Within r2SCAN, the recoil ejection of AlF from the surface of F-covered AlN(0001), θ = 0.75 per top Al atom (kick along the outward normal to the entire AlF group with the ligands it shares with neighbours, 3 Al–N and 1 F–Al surface bonds, Al 1.81 Å beneath the top atom, cell area 1.00 nm², 0 K) is found to have a mean length of its Al–N bonds with the surface prior to the kick of 1.87 Å, a bond length d_F–Al to the substrate before the impulse of 2.13 Å, a d_Al–F (intragroup, before kick) of 1.84 Å, a net Bader charge on the group before the kick of 1.53 e, an atoms-in-molecules (AIM) charge on the kicked Al before the impulse of 2.43 e and an average QTAIM charge of the Al atoms directly bonded to it before the impulse of 2.44 e. Within HSE06 on r2SCAN geometries, an O atom (bonded to 3 In and 1 Zn; 3.39 Å from the defect) at interstitial H (charge -1; as H on metal; nearest metals Zn at 1.7 Å, In at 1.9 Å, In at 2.7 Å, In at 3.1 Å and In at 3.2 Å) in a-In-Zn-O (cation ratio In:Zn = 2:1) (remark: such values missed their lab check; a learned potential made the glass; usually not the lowest form at this charge; the sign means little, as η is near 1) is found to have a ¹⁷O quadrupolar coupling constant C_Q of 2.17 MHz. Within DD-RSH-CAM, a Fe interstitial defect in ZrHfO4 (P21, monoclinic) (chemically ordered alloy) (remark: a lower state may be missing; less sure for a partly filled d or f shell; a charge may not be stable; this method missed its lab check) is found to have a transition level ε(0/+) measured from the VBM of 5.48 eV, a transition level ε(0/+) measured down from the CBM of 1.24 eV, a transition level ε(-/0) measured from the VBM of 5.66 eV, a transition level ε(-/0) measured down from the CBM of 1.06 eV, a transition level ε(2-/-) measured from the VBM of 5.84 eV and a transition level ε(2-/-) measured down from the CBM of 0.88 eV. The reaction O-H* + SbCl3 → O-SbCl2* + HCl (first ligand exchange) on hydroxylated α-Al2O3(0001), with 15.3 bridging OH per nm² (1.37 nm² cell) was studied in transition-state theory on rev-vdW-DF2//r2SCAN+rVV10 (remark: r2SCAN+rVV10 missed its lab check on barriers; a higher saddle may lie on the way), where its log10 of the surface reaction rate constant in s⁻¹, starting from the adsorbed state, at 300 °C equals 6.5 and its log10 of the surface reaction rate constant in s⁻¹, starting from the adsorbed state, at 400 °C equals 7.5.